Simulation summary

With DFT (PBEsol), we obtain for interstitial O at a high-Σ asymmetric grain boundary in bcc Mo (Σ75, (3 -4 0)/(2 -11 10), 52.2°) (site ranked 3 of 142 from the most stable by a learned potential, 0.67 solute atoms per nm²) (remark: not checked against measurements) an energy change on moving the solute from its most stable site in bulk Mo to this site (negative if bound) of -2.70 eV.